Calculated properties

TaZrCN [R3m] / GGA-PBEsol / D(E) averaged from about 0.2 eV below to about 0.2 eV above EF 0.296 states/eV per atom / ⟨vF⟩ 7.675 10⁵ m/s / intraband plasma frequency ωp (isotropic average) 6.779 eV / basal-plane Drude plasma energy ħω_p 7.299 eV / free-carrier plasma energy in the c direction 5.597 eV / (ρλ)_avg over directions 9.176 10⁻¹⁶ Ω m²
Bi2 Eu1 Mg2 [P-3m1, #164] / GGA-PBEsol (remark: doubtful) / D(E) averaged from about 0.2 eV below to about 0.2 eV above EF 0.343 states/eV per atom / spin polarisation near the Fermi level 89.05 %